First-principles data

At the r2SCAN+SOC level, V_Ba⁰ in hexagonal AsAu₂Ba₂Sn (P-6m2) (24-site supercell, all Δμ = 0 relative to the elemental phases) (remark: doubtful: it includes the strain energy of another functional's geometry) shows a ΔEf of 4.1 eV.
At the HISS level, the orthorhombic AsBa₂BiCd(110) surface (Cmc2₁) (18.3 Å thick) shows a computed lowest direct band-gap energy E_dir of 0.922 eV.
According to r2SCAN+SOC, the rhombohedral AuBi₂Sb(10-10) surface (R-3m) (11.2 Å thick) has a workfunction of 4.4 eV.
At the r2SCAN+rVV10 level, orthorhombic Ba₂Cu₃O₅ (Immm) shows a V/N of 14 A^3/atom.